DFT results

* SiC (P6₃mc), one Tl atom replacing one Si atom at the (3,1)-type single Shockley SF on (0001), 4H polytype, Zhdanov notation read toward the Si face, charge state -1, relative to its bulk h site on the lower-energy side of the polar fault: HSE06 on r2SCAN geometries (VASP) (remark: not checked against measurements; uncertain by about 0.005 eV from the potential step across the fault) site energy at 0.9 Å from the fault center toward the anion face (cubic stacking) 0.016 eV, site energy ΔE in a hexagonal (h) stacking environment, 1.6 Å from the centre of the planar defect towards the cation-terminated face -0.073 eV
* Al (Fm3̄m), Te replacing Al at the coherent twin interface with (111) twin plane, bulk site taken as the zero of energy: RPBE on rescaled r2SCAN geometries (VASP) (remark: not checked against measurements) site energy ΔE in a hexagonal (ABA) stacking environment, 0.0 Å from the central plane of the planar defect -0.123 eV, site energy ΔE in a cubic (ABC) stacking environment, 2.3 Å from the central plane of the planar defect -0.058 eV
* Si (Fd-3m), Ga on Si's site at the coherent twin boundary on (111), charge -1, relative to its site in the bulk: PBEsol on rescaled r2SCAN geometries (VASP) (remark: not checked against measurements) site energy ΔE in a hexagonal (ABA) stacking environment, 1.2 Å from the central plane of the planar defect -0.021 eV, site energy ΔE in a cubic (ABC) stacking environment, 2.0 Å from the central plane of the planar defect -0.001 eV
* Ge (Fd3̄m), substitutional Si on the Ge site at the (111) intrinsic stacking fault, defect charge 0, its bulk site taken as zero: PBEsol on rescaled r2SCAN geometries (VASP) (remark: not checked against measurements) site energy ΔE in a hexagonal (ABA) stacking environment, 0.4 Å from the central plane of the planar defect 0.001 eV, site energy ΔE in a hexagonal (ABA) stacking environment, 2.9 Å from the central plane of the planar defect 0.006 eV, site energy ΔE in a cubic (ABC) stacking environment, 3.7 Å from the central plane of the planar defect -0.006 eV
* GaAs (F4̄3m), substitutional Cd on the Ga sublattice at an anti-phase boundary on (110), boundary with a lateral offset from the ideal structure, -1 charge state, energy at its bulk site set to zero: r2SCAN (VASP) (remark: not checked against measurements; the reference site may not be converged) E_site at d = 0.9 Å from the fault center (neighbors: 1 Ga, 3 As) 0.278 eV, E_seg (3.0 Å from the fault midplane, coordinated by 4 As) -0.112 eV, E_seg (5.0 Å from the fault midplane, coordinated by 4 As) 0.022 eV, E_seg (7.0 Å from the fault midplane, coordinated by 4 As) -0.063 eV
* GaP (F4̄3m), substitutional In on the Ga sublattice at an anti-phase boundary on (110), boundary with a lateral offset from the ideal structure, 0 charge state, energy at its bulk site set to zero: PBEsol on rescaled r2SCAN geometries (VASP) (remark: not checked against measurements; the reference site may not be converged) E_site at d = 0.9 Å from the fault center (neighbors: 3 P, 1 Ga) 0.013 eV, E_seg (2.9 Å from the fault midplane, coordinated by 4 P) -0.075 eV